HSE06 at r2SCAN's lattice run on corundum (Al2O3), Na at the Al position (NaAl), C3-symmetric defect with net charge +1 (remark: the ground state's spin is unsure) finished: mean Na–O distance (defect Na to 3 O neighbours) = 2.114 Å